First-principles data

| formula | symmetry | functional | near-Fermi-level density of states (DOS, window half-width ≈ 0.2 eV) [states/eV per atom] |
|---|---|---|---|
| Y2LuInO | P4/mmm | r²SCAN+D3(BJ)-ATM | 0.607 |